Calculations on the magnesium cadmium zinc selenide MgCdZn2Se4 (space group Cm) with MACE-MPA-0 (machine-learned potential) yield a formation enthalpy of -0.8 eV/atom.

With PET-OMat-S (machine-learned potential), we obtain for Sr2Ga3Al5 (space group P2) (at 2 GPa) an atomic volume of 21 Å^3/atom.

Calculations on Hg6ZnSeTe6 (space group R3m) (under uniaxial strain of -1% in the [0001] direction) with DFT (PBEsol) yield an atomic volume of 33 Å^3/atom.

Calculations on Cr6RuPdN2 (space group P4/mmm) with DFT (PBE) yield a net spin moment of 0.4 Bohr magnetons per atom.

Calculations on TiSi3C4 (space group Pmm2) with rev-vdW-DF2 yield a formation enthalpy of 0.5 eV/atom.

With rev-vdW-DF2, we obtain for Ge2BiSb3Te8 (space group Cm) a unit-cell parameter a of 26.64 angstrom, a cell length b of 4.296 angstrom, a cell length c of 7.501 angstrom, a mass density of 6.766 g cm⁻³, a ⟨dNN⟩ of 2.994 angstrom and a lattice angle β of the conventional cell of 95.57 °.

Calculations on the tantalum tungsten molybdenum nitride TaWMoN3 (space group P3m1) with PET-MAD-S 1.6 (machine-learned potential) yield an atomic volume of 10 Å^3/atom.

Calculations on Sn2SiGeSe8 (space group Imm2) with DFT (PBEsol) yield a formation enthalpy of -0.1 eV/atom.

With MACE-MPA-0 (machine-learned potential), we obtain for intermetallic Ni3Pd (space group P-6m2) (remark: without LO-TO splitting) a highest optical phonon frequency at Γ of 272 cm^-1.

Calculations on the hafnium tungsten vanadium oxide Hf2WVO8 (space group C2/m) ((001)-plane biaxial strain: -1%) with DFT (PBE) yield a unit-cell parameter a of 9.509 angstrom, a cell length b of 6.206 angstrom, a cell length c of 4.861 angstrom, a mass density of 8.333 g cm⁻³, a ⟨dNN⟩ of 2.000 angstrom and a shortest W nearest-neighbour distance of 1.952 angstrom.

With MACE-MPA-0 (machine-learned potential), we obtain for L21 NbFe2Al a formation enthalpy of -0.4 eV/atom.

Experiment gives SrSe (Fm-3m) a band gap of 3.81 eV (NaCl structure, 2 K, indirect, X-Gamma). With HSE06@PBE, we obtain for rock-salt SrSe a calculated bandgap of 3.2 eV.